Computed values

Task: estimate the r2SCAN+rVV10 result for CsGe2Te4Tl (space group P2_1/c, no. 14).
Answer: density 5.43 g/cm³, energy above competing phases 22 meV/atom and cohesive energy 3.06 eV/atom

Q: What does r2SCAN+rVV10 give for a (01-13) slab of H4Mg3O (space group P-3m1, no. 164)?
A: The surface energy is 0.80 J/m2.

Task: estimate the HSE06 result for Tl3TeO6 (space group R3).
Answer: computed band gap 0.93 eV

Q: What does r2SCAN, with independent particles give for B8CrFe (space group P2_12_12, no. 18)?
A: The film's extinction coefficient k at 248 nm is 2.18 and the film's refractive index n at 248 nm is 2.66.

Q: What does r2SCAN give for a (11-1) slab of Cu2HgSSe3Si (space group Cm, no. 8)?
A: The surface energy is 0.40 J/m2.

Task: estimate the phonons at Γ and the response to a field (r2SCAN) result for AlSb (space group P6_3mc, no. 186).
Answer: static permittivity, as AMSET was given it 11.5 and polar phonon's effective energy 41 meV

Q: What does r2SCAN give for CaB2C16 (space group Cmmm)?
A: The computed band gap is 0.00 eV.

Q: What does r2SCAN give for C3NNb2Ti2 (space group R-3m, no. 166)?
A: The formation energy is -1.06 eV/atom.

Task: estimate the r2SCAN result for LiNb2O4 (space group Pnnm, no. 58).
Answer: volume 11.2 Å³/atom

Task: estimate the r2SCAN result for Ag6SiZn2 (space group Imm2, no. 44).
Answer: volume 16.2 Å³/atom

Q: What does PBEsol give for Co3LiNi4Si14 (space group R3, no. 146)?
A: The phonon-limited resistivity at 300 K is 8.2 μΩ cm.

Task: estimate the Meep, on r2SCAN with the gap of HSE06 result for Ba2GaLaSe2Te3 (space group Ima2, no. 46).
Answer: wire-grid extinction ratio at 248 nm 42.5 dB and wire-grid transmittance at 248 nm 41 %